First-principles data

Task: estimate the DFT-r2SCAN result for Sr₃PdAg (P2₁/c, monoclinic).
Answer: unscreened plasma frequency 2.31 eV, Fermi velocity v_F (rms) 3.54 ×10⁵ m/s, ρ_0λ product 35.3 ×10⁻¹⁶ Ω m², lowest plasma frequency ω_p 1.87 eV, Drude plasma energy (maximum over directions) 2.59 eV and product of bulk resistivity and mean free path (ρ_0λ) along the optimal axis 29.0 ×10⁻¹⁶ Ω m²

Task: estimate the DFT-r2SCAN result for LaMg₁₀Ag₂ (Fmmm, orthorhombic).
Answer: unscreened plasma frequency 3.98 eV, Fermi velocity v_F (rms) 5.40 ×10⁵ m/s, ρ_0λ product 18.4 ×10⁻¹⁶ Ω m², lowest plasma frequency ω_p 3.66 eV, Drude plasma energy (maximum over directions) 4.54 eV and product of bulk resistivity and mean free path (ρ_0λ) along the optimal axis 15.8 ×10⁻¹⁶ Ω m²

Task: estimate the DFT-r2SCAN result for Zr₆FePd₂ (P6̄2m, hexagonal).
Answer: unscreened plasma frequency 2.74 eV, Fermi velocity v_F (rms) 2.42 ×10⁵ m/s, ρ_0λ product 18.1 ×10⁻¹⁶ Ω m², lowest plasma frequency ω_p 2.02 eV, Drude plasma energy (maximum over directions) 3.78 eV and product of bulk resistivity and mean free path (ρ_0λ) along the optimal axis 9.90 ×10⁻¹⁶ Ω m²

Q: What does DFT-r2SCAN give for Hf₃RuZn₂ (P4/mmm, tetragonal)?
A: The unscreened plasma frequency is 2.20 eV, the Fermi velocity v_F (rms) is 3.98 ×10⁵ m/s, the ρ_0λ product is 42.1 ×10⁻¹⁶ Ω m², the lowest plasma frequency ω_p is 2.03 eV, the Drude plasma energy (maximum over directions) is 2.52 eV and the product of bulk resistivity and mean free path (ρ_0λ) along the optimal axis is 31.4 ×10⁻¹⁶ Ω m².

Q: What does r2SCAN+rVV10 give for TlAg₂PtBr₈ (P1̄, triclinic)?
A: The unscreened plasma frequency is 1.56 eV, the Fermi velocity v_F (rms) is 3.37 ×10⁵ m/s, the ρ_0λ product is 70.8 ×10⁻¹⁶ Ω m², the lowest plasma frequency ω_p is 0.37 eV, the Drude plasma energy (maximum over directions) is 2.64 eV and the product of bulk resistivity and mean free path (ρ_0λ) along the optimal axis is 24.8 ×10⁻¹⁶ Ω m².

Q: What does DFT-r2SCAN give for Ta₃RhBe₈ (P3m1, trigonal)?
A: The unscreened plasma frequency is 2.31 eV, the Fermi velocity v_F (rms) is 2.53 ×10⁵ m/s, the ρ_0λ product is 25.6 ×10⁻¹⁶ Ω m², the lowest plasma frequency ω_p is 2.13 eV, the Drude plasma energy (maximum over directions) is 2.65 eV and the product of bulk resistivity and mean free path (ρ_0λ) along the optimal axis is 20.6 ×10⁻¹⁶ Ω m².

Task: estimate the DFT-r2SCAN result for La₆AgGa₅ (Immm, orthorhombic).
Answer: unscreened plasma frequency 2.17 eV, Fermi velocity v_F (rms) 2.37 ×10⁵ m/s, ρ_0λ product 28.4 ×10⁻¹⁶ Ω m², lowest plasma frequency ω_p 1.98 eV, Drude plasma energy (maximum over directions) 2.32 eV and product of bulk resistivity and mean free path (ρ_0λ) along the optimal axis 25.0 ×10⁻¹⁶ Ω m²

Q: What does DFT-r2SCAN give for Co₃Ir (I4/mmm, tetragonal)?
A: The unscreened plasma frequency is 6.33 eV, the Fermi velocity v_F (rms) is 5.10 ×10⁵ m/s, the ρ_0λ product is 7.17 ×10⁻¹⁶ Ω m², the lowest plasma frequency ω_p is 6.03 eV, the Drude plasma energy (maximum over directions) is 6.48 eV and the product of bulk resistivity and mean free path (ρ_0λ) along the optimal axis is 6.85 ×10⁻¹⁶ Ω m².

Task: estimate the DFT-r2SCAN result for Pd₄CuAu₄ (I4/mmm, tetragonal).
Answer: unscreened plasma frequency 6.00 eV, Fermi velocity v_F (rms) 6.28 ×10⁵ m/s, ρ_0λ product 10.2 ×10⁻¹⁶ Ω m², lowest plasma frequency ω_p 5.97 eV, Drude plasma energy (maximum over directions) 6.06 eV and product of bulk resistivity and mean free path (ρ_0λ) along the optimal axis 9.90 ×10⁻¹⁶ Ω m²

Task: estimate the DFT-r2SCAN result for Ca₄Ni₄Ge₃ (Cmcm, orthorhombic).
Answer: unscreened plasma frequency 3.41 eV, Fermi velocity v_F (rms) 4.62 ×10⁵ m/s, ρ_0λ product 21.7 ×10⁻¹⁶ Ω m², lowest plasma frequency ω_p 0.90 eV, Drude plasma energy (maximum over directions) 4.98 eV and product of bulk resistivity and mean free path (ρ_0λ) along the optimal axis 11.2 ×10⁻¹⁶ Ω m²

Task: estimate the DFT-r2SCAN result for Nb9Ni4Ge (I4/mcm).
Answer: unscreened plasma frequency 2.06 eV, Fermi velocity v_F (rms) 1.59 ×10⁵ m/s, ρ_0λ product 20.9 ×10⁻¹⁶ Ω m², lowest plasma frequency ω_p 1.59 eV, Drude plasma energy (maximum over directions) 2.77 eV and product of bulk resistivity and mean free path (ρ_0λ) along the optimal axis 13.1 ×10⁻¹⁶ Ω m²

Q: What does DFT-r2SCAN give for LaIr₄Zn₈ (I4/mmm, tetragonal)?
A: The unscreened plasma frequency is 4.47 eV, the Fermi velocity v_F (rms) is 5.98 ×10⁵ m/s, the ρ_0λ product is 16.0 ×10⁻¹⁶ Ω m², the lowest plasma frequency ω_p is 3.61 eV, the Drude plasma energy (maximum over directions) is 4.84 eV and the product of bulk resistivity and mean free path (ρ_0λ) along the optimal axis is 14.4 ×10⁻¹⁶ Ω m².

Q: What does DFT-r2SCAN give for Ta₂Pt₉Ag (P4/mmm, tetragonal)?
A: The unscreened plasma frequency is 3.07 eV, the Fermi velocity v_F (rms) is 3.66 ×10⁵ m/s, the ρ_0λ product is 21.3 ×10⁻¹⁶ Ω m², the lowest plasma frequency ω_p is 2.58 eV, the Drude plasma energy (maximum over directions) is 3.29 eV and the product of bulk resistivity and mean free path (ρ_0λ) along the optimal axis is 19.3 ×10⁻¹⁶ Ω m².

Q: What does DFT-r2SCAN give for La6RhIr2Pd (R3)?
A: The unscreened plasma frequency is 2.28 eV, the Fermi velocity v_F (rms) is 2.92 ×10⁵ m/s, the ρ_0λ product is 29.6 ×10⁻¹⁶ Ω m², the lowest plasma frequency ω_p is 2.23 eV, the Drude plasma energy (maximum over directions) is 2.38 eV and the product of bulk resistivity and mean free path (ρ_0λ) along the optimal axis is 29.0 ×10⁻¹⁶ Ω m².

Task: estimate the DFT-r2SCAN result for Mg3RhAu2In3 (P-62m).
Answer: unscreened plasma frequency 5.12 eV, Fermi velocity v_F (rms) 8.57 ×10⁵ m/s, ρ_0λ product 17.5 ×10⁻¹⁶ Ω m², lowest plasma frequency ω_p 4.30 eV, Drude plasma energy (maximum over directions) 5.49 eV and product of bulk resistivity and mean free path (ρ_0λ) along the optimal axis 16.3 ×10⁻¹⁶ Ω m²

Q: What does DFT-r2SCAN give for MnCoB (Pmma)?
A: The unscreened plasma frequency is 3.30 eV, the Fermi velocity v_F (rms) is 3.42 ×10⁵ m/s, the ρ_0λ product is 16.4 ×10⁻¹⁶ Ω m², the lowest plasma frequency ω_p is 2.89 eV, the Drude plasma energy (maximum over directions) is 3.97 eV and the product of bulk resistivity and mean free path (ρ_0λ) along the optimal axis is 11.0 ×10⁻¹⁶ Ω m².